Simulation summary

r2SCAN+rVV10 predicts that K3Ce2PaSe6 in C2/m has a N(EF) including spin-orbit coupling of 0.63 per eV per atom. r2SCAN+rVV10 gives K6H2Cl3F in C2/m a mean atomic volume of 25.4 Å³/atom. r2SCAN+rVV10 predicts that Tl3NbSe2S2 in Fmm2 has a minimum Nb–S interatomic distance of 2.27 angstrom, a minimum Nb–Se interatomic distance of 2.42 angstrom and a minimum Tl–S interatomic distance of 3.08 angstrom. HSE06 predicts that C11H13NO in P21 has a computed bandgap energy of 4.19 eV.